DFT results

Within rVV10, C7H12Cl6N6O6 in C2 (at 1 GPa) (remark: without LO-TO splitting) is found to have a highest phonon wavenumber at q = 0 (without LO–TO splitting) of 3588 cm-1.

Within r2SCAN meta-GGA, Ag2Rh4HfSi in No. 123 is found to have a volume of 15.0 A^3/atom.

Within M06-SX, C14H22CuN4 in P-1 is found to have a calculated band-gap energy of 3.89 eV.

Nb2TaSiGe5 in C2 was studied in MVS, where its density of states within about 0.2 eV of the Fermi energy equals 0.335 states/eV per atom.

Ag2InAsSe4 in I-4 was studied in DFT (PBEsol), where its average electron effective mass equals 0.33 m0.

Al10GaInN10As2 in No. 1 was studied in HSE06 hybrid DFT (remark: doubtful), where its calculated minimum direct band gap equals 0.361 eV.

C22H12S2 in No. 4 was studied in SCC-DFTB+LJ (tight binding), where its calculated minimum direct band gap equals 1.807 eV.

Within HSE06 hybrid DFT, RhNiMnTa in No. 119 (remark: doubtful: it relaxed to a cell whose proportions differ from the given one's by over 8%) is found to have a density of states within about 0.4 eV of the Fermi energy of 0.344 states/eV per atom and a maximum spin magnetic moment on a single atom of 4.257 μB.

Within MACE-MPA-0+D3(BJ) (machine-learned potential), TaOBr2I in No. 12 is found to have a ΔHf of -1.63 eV per atom.

ordered Cd0.5Zn0.5 in No. 221 was studied in DFT (PBEsol), where its volume equals 18.0 A^3/atom.

Bi4Sb2Te9 in No. 8 was studied in PET-OMat-S+D3(BJ) (machine-learned potential), where its volume equals 33.3 A^3/atom.

PdFeN2 in No. 122 was studied in PET-OMat-S (machine-learned potential) (remark: without LO-TO splitting), where its highest phonon wavenumber at q = 0 (without LO–TO splitting) equals 753 cm-1.

RhNiCsCl6 in No. 162 (sheared by +1.5% between the [11-20] and [1-100] axes) was studied in HSE06 hybrid DFT, where its maximum spin magnetic moment on a single atom equals 1.522 μB.

Within DFT (PBEsol), Cd2Ti5 in No. 12 is found to have a calculated band-gap energy of 0.00 eV.

Within r2SCAN meta-GGA, GeSe2 (germanium diselenide) in No. 43 ((100)-plane biaxial strain: -2.4%) is found to have a volume of 29.4 A^3/atom.

Within HSE06 hybrid DFT, PbZn4Au5 in No. 123 (using the Au5Zn4Ge cell parameters) is found to have a calculated band-gap energy of 0.00 eV.